Calculated properties

Q: What does DFT (PBEsol) give for VIr3 (Pm-3m)?
A: The mean density of states in a window of roughly ±0.4 eV centred on EF is 0.678 states/eV per atom, the Voigt–Reuss–Hill shear modulus is 235.6 GPa, the Hill-averaged Young's modulus is 579.3 GPa, the elastic stiffness coefficient c11 is 589.1 GPa, the elastic stiffness coefficient c12 is 240.9 GPa and the elastic stiffness coefficient c44 is 288.5 GPa.

Q: What does MS1 give for cubic Co5Zr (F-43m, cubic)?
A: The mean density of states in a window of roughly ±0.4 eV centred on EF is 0.801 states/eV per atom, the spin polarisation in the vicinity of the Fermi level is -50.24 % and the maximum local spin moment is 1.896 Bohr magnetons.

Task: estimate the r2SCAN meta-GGA result for monoclinic C5Ta6 (C2/m, monoclinic) (+2% equibiaxial strain in (001), other strain components zero).
Answer: mean density of states in a window of roughly ±0.4 eV centred on EF 0.322 states/eV per atom, strain energy Es 18.85 meV atom⁻¹ and direction-averaged in-plane stress σip (positive for tension) 11.95 GPa

Q: What does PBEsol+SOC give for tetragonal Fe3N2 (I4/mmm, tetragonal) (under uniaxial strain of +1.5% in the [100] direction) (remark: not the ground state)?
A: The mean density of states in a window of roughly ±0.4 eV centred on EF is 1.171 states/eV per atom, the maximum local spin moment is 2.548 Bohr magnetons and the maximum on-site orbital magnetic moment (absolute value) is 0.067 Bohr magnetons.

Q: What does optPBE-vdW give for orthorhombic Au4Ba2CdMgZn2 (C222, orthorhombic)?
A: The mean density of states in a window of roughly ±0.4 eV centred on EF is 0.453 states/eV per atom and the energy of mixing ΔE_mix (reference states: BaMgAu2Zn and BaCdAu2Zn, both in space group I-4m2) is -4.005 meV atom⁻¹.

Q: What does MS0 give for Nb8AsP7 (Cmm2) (+1.6% biaxial strain in the (010) plane)?
A: The mean density of states in a window of roughly ±0.4 eV centred on EF is 0.226 states/eV per atom, the strain energy Es is 7.448 meV atom⁻¹ and the direction-averaged in-plane stress σip (positive for tension) is 4.738 GPa.

Q: What does HISS give for monoclinic Ga2O3ScZr6 (C2/m, monoclinic)?
A: The mean density of states in a window of roughly ±0.4 eV centred on EF is 0.393 states/eV per atom.

Task: estimate the DFT-LDA result for cubic Sb4Si3 (Fd-3m, cubic).
Answer: mean density of states in a window of roughly ±0.4 eV centred on EF 0.580 states/eV per atom

Task: estimate the DFT (PBEsol) result for cubic Nb3W (Pm-3n, cubic).
Answer: mean density of states in a window of roughly ±0.4 eV centred on EF 1.189 states/eV per atom, maximum zone-centre vibrational frequency of the computational cell 256.9 cm⁻¹ and mixing enthalpy (reference states: W and Nb, both in space group Pm-3n) -32.63 meV atom⁻¹

Task: estimate the r2SCAN meta-GGA result for orthorhombic Al3GaTa4Zr4 (Amm2, orthorhombic).
Answer: mean density of states in a window of roughly ±0.4 eV centred on EF 0.772 states/eV per atom

Q: What does r2SCAN meta-GGA give for tetragonal BiSb3Sc4Se4 (I4mm, tetragonal)?
A: The mean density of states in a window of roughly ±0.4 eV centred on EF is 0.447 states/eV per atom, the maximum zone-centre vibrational frequency of the computational cell is 237.0 cm⁻¹ and the energy of mixing ΔE_mix (reference states: ScSbSe and ScBiSe, both in space group P4/nmm) is 2.594 meV atom⁻¹.

Q: What does DFT (PBEsol) give for tetragonal Al3GaGe4Mn4 (I4mm, tetragonal)?
A: The mean density of states in a window of roughly ±0.4 eV centred on EF is 0.546 states/eV per atom, the spin polarisation in the vicinity of the Fermi level is -41.37 %, the Voigt–Reuss–Hill shear modulus is 67.03 GPa, the Hill-averaged Young's modulus is 172.9 GPa, the elastic stiffness coefficient c11 is 239.1 GPa and the elastic stiffness coefficient c12 is 78.69 GPa.

Task: estimate the WC result for Co2Sn3Pb (Fmm2).
Answer: mean density of states in a window of roughly ±0.4 eV centred on EF 0.663 states/eV per atom

Task: estimate the r²SCAN+SOC result for monoclinic Ca2N2Y (C2/m, monoclinic).
Answer: mean density of states in a window of roughly ±0.4 eV centred on EF 0.148 states/eV per atom

Task: estimate the r2SCAN meta-GGA result for tetragonal LiNiPd6Pt4 (I4/mmm, tetragonal).
Answer: mean density of states in a window of roughly ±0.4 eV centred on EF 1.067 states/eV per atom, spin polarisation in the vicinity of the Fermi level -27.46 % and maximum local spin moment 1.135 Bohr magnetons

Q: What does DFT-LDA give for tetragonal Ge4HfTa4Ti3 (I4mm, tetragonal)?
A: The mean density of states in a window of roughly ±0.4 eV centred on EF is 0.579 states/eV per atom.

Q: What does rev-vdW-DF2 give for ZrAuIn (P-6m2) (remark: doubtful: the cell's symmetry or starting geometry may have kept it from a lower structure)?
A: The mean density of states in a window of roughly ±0.4 eV centred on EF is 0.617 states/eV per atom.

Task: estimate the DFT-LDA result for trigonal C6Mo3Si2Ti (P3m1, trigonal) (under uniaxial strain of +0.75% in the [0001] direction).
Answer: mean density of states in a window of roughly ±0.4 eV centred on EF 0.434 states/eV per atom

Q: What does r2SCAN meta-GGA give for monoclinic LuS4Sc2 (C2/m, monoclinic)?
A: The mean density of states in a window of roughly ±0.4 eV centred on EF is 0.309 states/eV per atom, the maximum zone-centre vibrational frequency of the computational cell is 352.1 cm⁻¹ and the energy of mixing ΔE_mix (reference states: Sc3S4 and Lu3S4, both in space group C2/m) is -1.860 meV atom⁻¹.

Q: What does DFT (PBEsol) give for orthorhombic Nb3Pd (Cmmm, orthorhombic)?
A: The mean density of states in a window of roughly ±0.4 eV centred on EF is 0.873 states/eV per atom.

Q: What does HSE06 hybrid DFT give for Y2ScPt6Pd3 (C2/m) (+1.5% biaxial strain in the (010) plane, other dimensions held)?
A: The mean density of states in a window of roughly ±0.4 eV centred on EF is 0.471 states/eV per atom, the strain energy Es is 8.881 meV atom⁻¹ and the direction-averaged in-plane stress σip (positive for tension) is 5.540 GPa.

Q: What does MS0 give for AlB2-type B2Y (P6/mmm, hexagonal)?
A: The mean density of states in a window of roughly ±0.4 eV centred on EF is 0.296 states/eV per atom.

Task: estimate the r2SCAN meta-GGA result for Ruddlesden-Popper Fe2O6Sr3 (I4/mmm, tetragonal) (+4.5% [001]/[110] shear strain) (remark: not the ground state).
Answer: mean density of states in a window of roughly ±0.4 eV centred on EF 0.166 states/eV per atom, spin polarisation in the vicinity of the Fermi level -50.48 %, maximum local spin moment 3.729 Bohr magnetons, strain energy Es 5.084 meV atom⁻¹ and shear stress σs 2.616 GPa

Q: What does OFR2 give for Ta2NbN3 (P-62c)?
A: The mean density of states in a window of roughly ±0.4 eV centred on EF is 0.130 states/eV per atom and the energy of mixing ΔE_mix (reference states: TaN and NbN, both in space group P-62m) is -1.349 meV atom⁻¹.